Simulation summary

With r²SCAN, we obtain for a (001)-oriented MoGeSi surface [#129] a work function of 4.51 eV.
Calculations on SrZnBiH [#129] with r2SCAN+rVV10 yield a formation energy of -0.55 eV/atom.
Calculations on SrAl2As2O7 [R-3c] with r²SCAN yield a volume of 15.3 Å³/atom.
Calculations on SrMgBi2 [I4/mmm] with r2SCAN+rVV10 yield a formation energy of -0.73 eV/atom.
With HSE06, we obtain for BaNi₂F₆ [#162] a calculated least direct gap of 6.22 eV and a calculated band gap with spin-orbit coupling of 6.17 eV.
With r2SCAN+rVV10, we obtain for In₅Te₆ [#12] a density of 6.65 g/cm³, an energy above competing phases of 26 meV/atom, a cohesive energy of 2.97 eV/atom and a states at Fermi level of 0.25 per eV per atom.
Calculations on Sr6MgSn(BO3)6 [R-3] with r²SCAN yield a magnetic moment of 0.00 μB/atom.
Calculations on ordered CdSe₀.₈S₀.₂ [#156] with HSE06 with spin-orbit coupling where it matters, at 300 K yield a density-of-states mass of the holes in HSE06 of 0.63 mₑ.
With DD-RSH-CAM with spin-orbit coupling, we obtain for Zn₃Al₂SeS₅ [#8] a calculated excess of the least direct gap over the band gap by DD-RSH-CAM of 0.12 eV.
Calculations on ErNiSi₃ [#65] with r²SCAN yield a density of 6.47 g/cm³, an energy above competing phases of -16 meV/atom and a states at Fermi level of 0.24 per eV per atom.
With r²SCAN, we obtain for Dy₂Pd₂In [#127] a shear modulus of 35 GPa and a Young's modulus of 95 GPa.
With HSE06 with independent particles, we obtain for Y₃AlO₆ [#36] (wavelength: 589) an absorption coefficient at 589 nm on HSE06's bands of 0 per μm, an electronic permittivity by independent particles on HSE06's bands of 3.37 and a Abbe number on HSE06's bands of 54.0.